DFT results

Calculations on La8AuSn2 [C2/m] with r²SCAN yield an elastic tensor component C11 of 52.3 GPa, an elastic tensor component C12 of 26.4 GPa, an elastic tensor component C13 of 25.2 GPa, an elastic tensor component C22 of 65.6 GPa, an elastic tensor component C23 of 41.8 GPa and an elastic tensor component C33 of 50.3 GPa. Calculations on Ba2PtAu [P21/m] with r²SCAN yield an elastic tensor component C44 of 21.4 GPa, an elastic tensor component C55 of 16.0 GPa, an elastic tensor component C66 of 18.8 GPa, an elastic tensor component C15 of 1.0 GPa, an elastic tensor component C25 of -1.7 GPa and an elastic tensor component C35 of -2.2 GPa. Calculations on Ag8ZnAl2 [C2/m] with r²SCAN yield an elastic tensor component C44 of 50.3 GPa, an elastic tensor component C55 of 15.3 GPa, an elastic tensor component C66 of 51.9 GPa, an elastic tensor component C15 of -17.7 GPa, an elastic tensor component C25 of 2.9 GPa and an elastic tensor component C35 of 12.3 GPa. With r²SCAN, we obtain for NiIr5 [Cm] an elastic tensor component C11 of 544 GPa, an elastic tensor component C12 of 213 GPa, an elastic tensor component C13 of 269 GPa, an elastic tensor component C22 of 591 GPa, an elastic tensor component C23 of 212 GPa and an elastic tensor component C33 of 498 GPa.